Simulation summary

Formula  Case  Method  Remark  Adsorption energy per adsorbate averaged over the adlayer, 0.8 per square nanometre, negative if bound [eV]  Adsorption energy per adsorbate averaged over the adlayer, 3.4 per square nanometre, negative if bound [eV]  Adsorption energy per adsorbate averaged over the adlayer, 6.7 per square nanometre, negative if bound [eV]  Adsorption energy per adsorbate averaged over the adlayer, 8.4 per square nanometre, negative if bound [eV]  Adsorption energy per adsorbate averaged over the adlayer, 10.1 per square nanometre, negative if bound [eV]  Adsorption energy per adsorbate averaged over the adlayer, 11.8 per square nanometre, negative if bound [eV]
AlF/Ir(100)  surface cell area 1.19 nm²  rev-vdW-DF2  not checked against measurements  -4.01  -4.22  -4.23  -4.15  -4.05  -3.90